| Compound | Symmetry | Functional | Result |
|---|---|---|---|
| Ca2YInO | P4/mmm, #123 | r2SCAN | field gradient Vzz (In) -0.76 ×10²¹ V/m²; field gradient's asymmetry (In) 0.00; quadrupole coupling size (In) 14.2 MHz; highest NQR line (In) 2.36 MHz; field gradient Vzz (O) 1.28 ×10²¹ V/m²; field gradient's asymmetry (O) 0.00 |
| Sr3Pd7Ag2 | R-3m, #166 | r2SCAN | field gradient Vzz (Ag) -11.8 ×10²¹ V/m²; field gradient's asymmetry (Ag) 0.00 |
| YSc3Ir4 | P4/mmm | r2SCAN | field gradient Vzz (Y) -1.81 ×10²¹ V/m²; field gradient's asymmetry (Y) 0.00 |
| Fe2CoPtN | P4/mmm | r2SCAN | field gradient Vzz (Fe) -3.68 ×10²¹ V/m²; field gradient's asymmetry (Fe) 0.55; field gradient Vzz (Co) -2.85 ×10²¹ V/m²; field gradient's asymmetry (Co) 0.00; quadrupole coupling size (Co) 28.9 MHz; highest NQR line (Co) 6.20 MHz |
| RbTmCl4 | C2/c | r²SCAN+rVV10 | field gradient Vzz (Rb) -3.51 ×10²¹ V/m²; field gradient's asymmetry (Rb) 0.26; quadrupole coupling size (Rb) 11.3 MHz; highest NQR line (Rb) 5.73 MHz |
| Rb2Li2CoO4 | P-1, #2 | r²SCAN+U | field gradient Vzz (Co) -5.16 ×10²¹ V/m²; field gradient's asymmetry (Co) 0.94; quadrupole coupling size (Co) 52.4 MHz; highest NQR line (Co) 10.2 MHz |
| LuIn2Sn | P4/mmm, #123 | r2SCAN | field gradient Vzz (Lu) 2.80 ×10²¹ V/m²; field gradient's asymmetry (Lu) 0.00; quadrupole coupling size (Lu) 237 MHz; highest NQR line (Lu) 50.7 MHz; field gradient Vzz (In) 8.61 ×10²¹ V/m²; field gradient's asymmetry (In) 0.50 |
| Ti6Ga2C | P4/mmm, #123 | r2SCAN | field gradient Vzz (Ga) -0.21 ×10²¹ V/m²; field gradient's asymmetry (Ga) 0.00; quadrupole coupling size (Ga) 0.864 MHz; highest NQR line (Ga) 0.432 MHz; field gradient Vzz (C) 0.22 ×10²¹ V/m²; field gradient's asymmetry (C) 0.00 |
| Ag2PbCl4 | C2/m, #12 | r²SCAN+rVV10 | field gradient Vzz (Ag) 7.89 ×10²¹ V/m²; field gradient's asymmetry (Ag) 0.41; field gradient Vzz (Pb) 10.1 ×10²¹ V/m²; field gradient's asymmetry (Pb) 0.58 |
| NaRa3PdO6 | R-3c | r2SCAN | field gradient Vzz (Na) -1.73 ×10²¹ V/m²; field gradient's asymmetry (Na) 0.00; quadrupole coupling size (Na) 4.35 MHz; highest NQR line (Na) 2.18 MHz; field gradient Vzz (Ra) -28.0 ×10²¹ V/m²; field gradient's asymmetry (Ra) 0.85 |
| FeCo2Zn | P4/mmm | r2SCAN | field gradient Vzz (Fe) 0.64 ×10²¹ V/m²; field gradient's asymmetry (Fe) 0.00; field gradient Vzz (Co) 2.24 ×10²¹ V/m²; field gradient's asymmetry (Co) 0.00; quadrupole coupling size (Co) 22.7 MHz; highest NQR line (Co) 4.87 MHz |
| SrCeGe2O7 | C2 | r2SCAN | field gradient Vzz (Sr) 9.97 ×10²¹ V/m²; field gradient's asymmetry (Sr) 0.67; quadrupole coupling size (Sr) 73.5 MHz; highest NQR line (Sr) 11.8 MHz; field gradient Vzz (Ce) 11.5 ×10²¹ V/m²; field gradient's asymmetry (Ce) 0.99 |